When Pt(CH3)2(cod)/O2/NH3 thermal ALD of Pt on Pt(111) (doses: 10 Pa for 2 s then 100 Pa for 10 s then 100 Pa for 10 s, with 5 s purges, cod: 1,5-cyclooctadiene) is calculated with a mean-field microkinetic model on r²SCAN+rVV10//rev-vdW-DF2 (worse than guessing on published processes) (remark: this model missed its lab check; the precursor already loosens a ligand as it lands; the model has no sink for the precursor's carbon, so any that stays limits growth; no growth of Pt, with solid C favoured; that may be false, as this functional puts deposition too far uphill), the net Pt atom uptake per ALD cycle at 100 °C is 0.00 atoms/nm² and the net Pt atom uptake per ALD cycle at 200 °C is 0.038 atoms/nm².